Simulation summary

Q: What does DFT-LDA give for Te incorporated on the Se sublattice in rhombohedral YScSe$_2$ (yttrium scandium selenide) (R$\bar{3}$m, No. 166) (site fraction 1/14)?
A: The mean density of states in a window of roughly ±0.4 eV centred on E$_F$ is 0.571 states/eV per atom.

Q: What does HSEsol give for hexagonal CaRh$_6$As$_4$ (calcium rhodium arsenide) (P$\bar{6}$m2, No. 187)?
A: The mean density of states in a window of roughly ±0.4 eV centred on E$_F$ is 0.355 states/eV per atom.

Q: What does DFT (PBEsol) give for a neutral Bi-on-Sc antisite (4-fold site) in Sc4BiS2 (P21/m) (28-atom cell)?
A: The mean density of states in a window of roughly ±0.4 eV centred on E$_F$ is 0.584 states/eV per atom.

Task: estimate the r2SCAN meta-GGA result for a neutral La vacancy defect (13-fold site) in tetragonal Rh$_2$La$_3$C$_2$N$_3$ (I4/mmm, No. 139) (supercell of 50 atoms).
Answer: mean density of states in a window of roughly ±0.4 eV centred on E$_F$ 0.253 states/eV per atom